## oxygen vacancy with incorporated hydrogen near the interface between amorphous Al2O3 and the amorphous SiO2 beneath it, 0.6 Å from interface 1 on the amorphous Al2O3 side
DFT-HSE06 results
remark: one site in one model; a metastable level; includes a wider rearrangement of the stack; this method missed its lab check
(0/-1) charge transition level above the a-Al2O3 VBM: 3.73 eV